First-principles data

| Formula | Space group | Case | Theory | Result |
|---|---|---|---|---|
| TiAl2 | Cmmm | external pressure of 1.5 GPa | DFT-PBEsol | density of states within about 0.2 eV of the Fermi level 0.439 states/eV per atom |
| Ti2Cr | I4/mmm | -3% isotropic strain within the (001) plane | DFT (LDA) | density of states within about 0.2 eV of the Fermi level 1.706 states/eV per atom; mean Fermi velocity 2.479 10⁵ m/s; energy relative to the unstrained cell 22.84 meV/atom; mean in-plane stress, positive in tension -8.053 GPa |
| Sn2VSe4Te2 | P3m1 | - | optPBE-vdW | density of states within about 0.2 eV of the Fermi level 0.481 states/eV per atom |
| YFe2GeP | I4mm | -2.4% uniaxial deformation along [110] | v2-sregTM | density of states within about 0.2 eV of the Fermi level 0.595 states/eV per atom |
| Ti3Mo2C2N3 | R3m | - | rSCAN | density of states within about 0.2 eV of the Fermi level 0.429 states/eV per atom |
| VCu2 | Immm | - | WC | density of states within about 0.2 eV of the Fermi level 0.757 states/eV per atom; mean Fermi velocity 2.573 10⁵ m/s |
| SrScAg2Ga2 | P-3m1 | +2.25% uniaxial strain along [0001], other dimensions held | r²SCAN-L | density of states within about 0.2 eV of the Fermi level 0.530 states/eV per atom; energy relative to the unstrained cell 2.269 meV/atom; uniaxial stress, positive in tension 1.682 GPa |
| LiMnAu2 | Fm-3m | - | r²SCAN+SOC | density of states within about 0.2 eV of the Fermi level 0.373 states/eV per atom; largest spin moment on one atom 4.132 μB; largest orbital moment on one atom, in size 0.026 μB |